DFT results

Crystal; Symmetry; System; Functional; Result
CoTa2; I4/mcm; -; WC; DOS within ~0.4 eV of E_F 0.929 states/eV per atom
Ba3Lu2O7; I4/mmm; -1% biaxial strain in the (110) plane; DFT-PBEsol; "DOS within ~0.4 eV of E_F 0.815 states/eV per atom; energy difference ΔE with respect to the unstrained lattice 1.870 meV per atom; average in-plane normal stress (+ tensile, − compressive) -1.975 GPa"
Ir10MoTa; C2/m; -; DFT-PBEsol; "DOS within ~0.4 eV of E_F 0.674 states/eV per atom; Voigt–Reuss–Hill shear modulus 225.1 GPa; Young's modulus (Voigt–Reuss–Hill average) 560.1 GPa; maximum zone-centre phonon frequency ω_max of the modelled cell 221.5 cm⁻¹; excess enthalpy over a mechanical mixture of Cmmm MoIr5 and Cmmm TaIr5 -0.038 meV per atom; Poisson's ratio ν_H in the Hill approximation 0.244"
CaGe8Mg3; R-3m; -; vdW-DF2; DOS within ~0.4 eV of E_F 0.261 states/eV per atom
O8Pt3; R-3; -; vdW-DF2; DOS within ~0.4 eV of E_F 0.737 states/eV per atom
Hf2Nb2NiPd; P4mm; -; WC; DOS within ~0.4 eV of E_F 0.807 states/eV per atom
As6GeHf4Pb; I-42m; -; DFT-r2SCAN; "DOS within ~0.4 eV of E_F 0.380 states/eV per atom; maximum zone-centre phonon frequency ω_max of the modelled cell 247.6 cm⁻¹; excess enthalpy over a mechanical mixture of P-4m2 Hf2GeAs3 and P-4m2 Hf2PbAs3 22.00 meV per atom"
Ir2RhTa3Zr6; Cmmm; +0.75% equibiaxial strain in (100); DFT-PBEsol; "DOS within ~0.4 eV of E_F 0.898 states/eV per atom; energy difference ΔE with respect to the unstrained lattice 1.549 meV per atom; average in-plane normal stress (+ tensile, − compressive) 1.745 GPa"
ordered Ba0.5Sr0.5Mg2AuAg; Amm2; -; DFT-HSE06; "DOS within ~0.4 eV of E_F 0.464 states/eV per atom; maximum zone-centre phonon frequency ω_max of the modelled cell 251.8 cm⁻¹"
ZrCu3NiGa; R3m; -; DFT-HSE06; "DOS within ~0.4 eV of E_F 0.235 states/eV per atom; maximum zone-centre phonon frequency ω_max of the modelled cell 347.3 cm⁻¹"
ordered Cd0.5Hg0.5O; P4/mmm; -; DFT-HSE06; "DOS within ~0.4 eV of E_F 0.140 states/eV per atom; maximum zone-centre phonon frequency ω_max of the modelled cell 368.4 cm⁻¹; excess enthalpy over a mechanical mixture of Fm-3m CdO and Fm-3m HgO 9.514 meV per atom"
Al6Cu2FeRu3; I4mm; -; DFT-PBEsol; "DOS within ~0.4 eV of E_F 0.566 states/eV per atom; Voigt–Reuss–Hill shear modulus 100.6 GPa; Young's modulus (Voigt–Reuss–Hill average) 253.8 GPa; maximum zone-centre phonon frequency ω_max of the modelled cell 379.6 cm⁻¹; excess enthalpy over a mechanical mixture of P4/mmm Fe2CuAl3 and P4/mmm Ru2CuAl3 11.31 meV per atom; Poisson's ratio ν_H in the Hill approximation 0.262"